According to r2SCAN, the ZrTiSi (001) surface in I4/mmm (22.0 Å film) has an electron work function of 3.25 eV.
At the HSEsol level, the Fe2Pd7 (010) surface in Fmmm (11.3 Å film) shows an electron work function of 4.77 eV.